Simulation summary

compound	symmetry	system	functional	result
NiSiTa (101̄0) surface	#189	15.9 Å film	HSE06	DOS near EF (about ±0.2 eV) 0.398 states/eV per atom
AuBa₂Se (001) surface	#59	9.4 Å film	PET-OMat-S (machine-learned potential)	surface energy 0.37 J m⁻²
chalcopyrite AlCuS₂	#122	Hf dopant on an Al site (Hf_Al), 1 in 10	PBEsol	total spin magnetic moment of the cell 1 Bohr magnetons; largest atomic spin magnetic moment 0.380 Bohr magnetons
AsAuSr	#187	neutral vacant Au site (Va_Au) (site 2 of 2), 36-atom cell, from the pure elements	r2SCAN	defect formation energy 0.71 eV
rhombohedral BaBiO₃	-	Au dopant on a Bi site (Au_Bi) (site 2 of 2), 1 in 6	PBEsol	ΔE_sub 3.07 eV
Ti2Pd3	Cmcm	(100) surface, 21.1 Å film	PBEsol	surface energy 2.14 J m⁻²
InBPAs	Pmm2	-	TM	DOS near EF (about ±0.4 eV) 0.102 states/eV per atom
YSc2N3	P4/nmm	(100) surface, 8.2 Å film	MS-PBEl	electron affinity 2.58 eV